DFT results

At the r²SCAN level, La3Rh4Al7 (C2/m) shows a DOS at the Fermi level of 0.51 per eV per atom.
At the r²SCAN level, RuPd2In3 (P4/mmm) shows a DOS at the Fermi level of 0.34 per eV per atom.
At the r²SCAN level, CaLa2Ga3 (P4/mmm) shows a DOS at the Fermi level of 0.78 per eV per atom.
According to r²SCAN, InSc4Se6 (Cmcm, no. 63) has a DOS at the Fermi level of 0.28 per eV per atom.